Within DFT (PBE), Ga3Hf in Pm-3m, No. 221 (no spin) is found to have a bulk modulus of 96 GPa.